cubic O3Sc2, substitutional Al on the Sc site paired with substitutional Zr on the Sc site, C1 geometry, q = -1 by r2SCAN => average Al–O bond length (3 bonds of the defect Al, 80-site supercell, single k-point) 1.928 Å, net spin magnetic moment 0 μ_B